Computed values

## cubic FeCsO2, temperature: 300
self-consistent phonons (a learned potential corrected by r²SCAN+U, on DFT's structure as the potential relaxed it when warm) results
lowest static mode frequency ω_min of the superlattice at room temperature, calculated by SCPH using an interatomic potential corrected to r²SCAN+U: -63 1/cm
static frequency of the softest cell-doubling phonon at room temperature (SCPH, r2SCAN+U-corrected potential): -63 1/cm
static phonon frequency ω of the lowest-lying optical Γ mode at room temperature via SCPH with an r2SCAN+U-corrected ML force field: -59 1/cm
anharmonicity metric σ calculated by SCPH at room temperature with a potential corrected against r2SCAN+U: 0.42
anharmonicity measure σ without zero-point motion at room temperature from SCPH with an r2SCAN+U-corrected potential: 0.48